First-principles data

PET-OMAD-S+D3(BJ) (machine-learned potential) predicts that tetragonal Be$_2$SiCN$_4$ [#82] has a mixing enthalpy with respect to I-42d BeCN$_2$ and I-42d BeSiN$_2$ of 72.53 meV/atom.